Calculated properties

| formula | system | theory | Sn–Cl separation for the bond that undergoes scission in the reaction [Å] | Mayer bond order of the Sn–Cl bond broken in the reaction | H–O separation for the bond that undergoes scission in the reaction [Å] | Mayer bond order of the H–O bond broken in the reaction | separation of the tin and oxygen atoms between which the reaction forms a bond [Å] | Mayer bond index of the Sn-O bond that the reaction creates |
|---|---|---|---|---|---|---|---|---|
| pre-reaction complex of the gas-phase protolysis Sn(CH3O)Cl + CH3OH → Sn(CH3O)2 + HCl | spin multiplicity 1 | ωB97X-D3(BJ) | 2.41 | 0.87 | 0.98 | 0.89 | 2.33 | 0.33 |